We ran r²SCAN+U on trigonal Na₁₄Mn₂O₉(101̄0) surface (space group P3̄, No. 147) (outermost layer Na, subsurface NaO) and found that its surface energy per unit area is 0.72 J m-2. When tetragonal Sc₅SiS₄(001) surface (space group I4/m, No. 87) (outermost layer Sc₅SiS₄, subsurface Sc₅SiS₄) is calculated with DFT (r2SCAN), the surface energy per unit area is 0.69 J m-2.